First-principles data

Formula	Symmetry	Method	E_form [eV/atom]
Na2YScS4	P-3m1	r2SCAN	-2.06
RbC2N2I3	Pmmn	PBEsol	-0.06